Calculations on half-Heusler HfNiSn in F-43m with PBEsol yield a min. optical phonon freq. at Γ (imag. as negative) of 173.1 1/cm and a birefringence Δn (ne − no) of 0.000.
With PET-OMAD-S (machine-learned potential), we obtain for BiCu3 in P63/mmc a min. optical phonon freq. at Γ (imag. as negative) of 49.45 1/cm.
With SevenNet-l3i5 (machine-learned potential), we obtain for AuBi4Fe in P2/m a min. optical phonon freq. at Γ (imag. as negative) of 34.53 1/cm.
With r²SCAN, we obtain for Li2NbS4V in P-6m2 a min. optical phonon freq. at Γ (imag. as negative) of 65.39 1/cm.
Calculations on SSe3Sn5Te in R3m with PET-OMat-S (machine-learned potential) yield a min. optical phonon freq. at Γ (imag. as negative) of 23.24 1/cm.
Calculations on Ag2AuGaLa4 in R-3m with SevenNet-l3i5 (machine-learned potential) yield a min. optical phonon freq. at Γ (imag. as negative) of 14.48 1/cm.
Calculations on Sr4AuHg3 in Pmm2 with SevenNet-0 (machine-learned potential) yield a min. optical phonon freq. at Γ (imag. as negative) of 22.60 1/cm.
With PET-OMat-S (machine-learned potential), we obtain for CrIr2Rh in P4/mmm a min. optical phonon freq. at Γ (imag. as negative) of 113.7 1/cm.